Task: estimate the TASK result for a missing O atom with added N near the SiO₂/Si(001) interface (model 3) (0.3 Å into the Si from interface 1) (remark: one site in one model; includes a wider rearrangement of the stack; its depth differs with its charge; the same calculation in HSE06 missed its lab check).
Answer: Fermi energy relative to the Si VBM at which charge states +1 and -1 are equally stable 0.21 eV

Q: What does HISS give for a Si vacancy near the interface of a HfO₂/SiO₂ stack on Si(001) (7.2 Å into the Si from interface 1, the upper (001) face of Si against SiO2, at a site bonded to 4 Si) (remark: one site in one model; a nearby site is lower; a lower state of another sort isn't counted; the same calculation in HSE06 missed its lab check)?
A: The Fermi energy relative to the Si VBM at which charge states +1 and 0 are equally stable is 0.55 eV.